First-principles data

formula  symmetry  case  method  result
Hg3Zn5S6Se2  P3m1  -0.8% biaxial strain in the (0001) plane  r²SCAN  volume 22.4 Å³/atom
HfAgZn$_{2}$  #225  on the lattice of LaAgZn2  HSE12  elastic constant C44 21.10 GPa; Poisson's ratio (Hill average) 0.292; longitudinal speed of sound in a polycrystal 2.254 km/s; transverse speed of sound in a polycrystal 1.222 km/s; elastic Debye temperature 146.8 K